NaLi7Cu4Pb2Sn2 in P-42m; r2SCAN, from the optical spectrum; plasma energy of the free electrons 5.93 eV
hexagonal CsCoMn2O6 in P63/mcm, #193, temperature: 300; Boltzmann equation in r2SCAN+U; mean width of the phonons, as a share of their frequency, in r2SCAN+U at 300 K 0.7 %; share of the lattice thermal conductivity that is tunnelling between modes at 300 K by the Boltzmann equation in r2SCAN+U 1.33 %
tetragonal ZrNb2WO4(AsO4)4 in P4, #75; r2SCAN+rVV10, without spin-orbit coupling, at 300 K; density-of-states mass of the electrons 2.31 mₑ; density-of-states mass of the holes 4.54 mₑ
Ag3ZrTeI5 in Cm; r2SCAN+rVV10; shear modulus 5 GPa; Young's modulus 13 GPa
monoclinic Cu2Nb4O11(10-1) surface in Cc, #9; r2SCAN+U; surface energy 0.8 J/m²
half-Heusler ScPtSb(110) surface in F-43m, #216; r2SCAN meta-GGA; work function 3.9 eV
orthorhombic MgIn4P4Te in Imm2, #44; r2SCAN+rVV10; volume 27 Å³ per atom
tetragonal ZnBe3Se4 in I-42m, #121, carriers: holes; PBEsol, with HSE06's band energies; hole mobility from full matrix elements, along the best axis 160 cm²/(V s); hole mobility in the basal plane, where the crystal is tetragonal, trigonal or hexagonal 160 cm²/(V s); hole mobility along c, where the crystal is tetragonal, trigonal or hexagonal 130 cm²/(V s); weighted hole mobility, the mobility times the density-of-states mass to the power 3/2 67 cm²/(V s); momentum relaxation time of holes 54 fs; size of the Seebeck coefficient with 10¹⁸ holes per cm³, by that model 410 μV/K
monoclinic sodium aurate in P21/c, #14; r2SCAN meta-GGA; formation energy -0.9 eV per atom
monoclinic In2Si3TeO12 in P2, #3; HSE06 hybrid DFT; theoretical band gap with spin-orbit coupling 4.20 eV; density 5.77 g/cm³; energy above competing phases 107 meV/atom
orthorhombic Ti2WSi6 in C222, #21; r2SCAN meta-GGA; net magnetic moment 0.0 μB per atom
tetragonal LaZn3Si in I4mm, #107; r2SCAN meta-GGA; bulk modulus 85 GPa
tetragonal K3NiH4Cl in P4/nmm, #129, temperature: 300; Boltzmann equation in PET-MAD, on a structure that the potential relaxed and DFT didn't; share of the lattice thermal conductivity that is tunnelling between modes at 300 K by the Boltzmann equation in a learned potential 18.00 %; share of the heat-carrying phonons' scattering that is by four-phonon collisions at 300 K by the Boltzmann equation in a learned potential 17.0 %; free path beyond which half of the heat is carried at 300 K by the Boltzmann equation in a learned potential 6.3 nm; lattice thermal conductivity along a at 300 K by the Boltzmann equation in a learned potential 1.48 W/(m K); lattice thermal conductivity along b at 300 K by the Boltzmann equation in a learned potential 1.48 W/(m K); lattice thermal conductivity along c at 300 K by the Boltzmann equation in a learned potential 1.13 W/(m K)
tetragonal CaAu2O4 in I41/a, #88; r2SCAN meta-GGA; shear modulus 53.2 GPa; Young's modulus 138 GPa
orthorhombic MgZnB24C4(100) surface in Imm2, #44; r2SCAN meta-GGA; surface energy 2.5 J/m²
Na2InGaGe4 in Cc; HSE06 hybrid DFT; theoretical band gap 0.8 eV
triclinic Gd8Sc8W7TeO48 in P1, #1; r2SCAN meta-GGA (remark: the magnetic order is undecided); net magnetic moment 0.0 μB per atom
monoclinic Be2GeSiN4(010) surface in Pc, #7; r2SCAN meta-GGA; surface energy 2.3 J/m²
Ga2TeSe in R3m; vdW-DF3-opt2; net magnetic moment 0.0 μB per atom
rhombohedral CoAl(BO3)2 in R32, #155; DD-r2SCANH; excess of the least direct gap over the band gap by DD-r2SCANH 0.02 eV
BiMnSnO5 in Pbam, temperature: 300; r2SCAN+U; share of the heat-carrying phonons' scattering that is by four-phonon collisions at 300 K by the Boltzmann equation in r2SCAN+U 18.1 %; free path beyond which half of the heat is carried at 300 K by the Boltzmann equation in r2SCAN+U 9.2 nm
cubic Zr3Ag in Pm-3m, #221; r2SCAN+rVV10; bulk modulus 103 GPa
fluorite-type cobalt disilicide(110) surface in Fm-3m, #225, no spin; r2SCAN meta-GGA; work function 5.0 eV [experiment: CoSi2 (Fm-3m): work function 4.4 eV (approximate mid-value of reported values)]
orthorhombic LiMg6Ga2AlTe9 in C222, #21; r2SCAN+rVV10 with independent particles and HSE06's gap, where absorption reaches 1 per μm (remark: by direct transitions alone, 0.19 eV above the indirect gap); photon energy at which absorption reaches 1 per μm 1.25 eV
cubic ZnNb4S8 in F-43m, #216, start: r²SCAN, carriers: electrons; G₀W₀@r2SCAN, with spin-orbit coupling where it matters, averaged at 300 K, over all directions; mean electron mass by G0W0 1.23 mₑ
tetragonal ZnBeSe2 in I-42d, #122; HSE06 hybrid DFT; theoretical band gap 3.6 eV
monoclinic bismuth iodate sulfate in P21/c, #14; r2SCAN+rVV10; density 6.22 g/cm³; energy above competing phases -22 meV/atom; cohesive energy 3.84 eV/atom
rhombohedral GaGeSe in R-3m, #166; r2SCAN with spin-orbit coupling; inversion energy by r2SCAN (negative if inverted) 0.65 eV
monoclinic TeSeO4 in P21, #4; r2SCAN+rVV10; formation energy -0.9 eV per atom
orthorhombic indium(III) bromide in Fddd, #70; r2SCAN meta-GGA; net magnetic moment 0.0 μB per atom
MoZn2Ga in P4/mmm; r2SCAN meta-GGA (remark: the magnetic order is undecided); net magnetic moment 0.1 μB per atom
tetragonal Li3CaHf8Zr4N16 in I4/mmm, #139; r2SCAN meta-GGA; width of the clear window above the lowest plasmon 0.20 eV; width of the hyperbolic range of photon energy 0.00 eV; chroma C* 13; lightness L* 39; redness a* -4; yellowness b* -12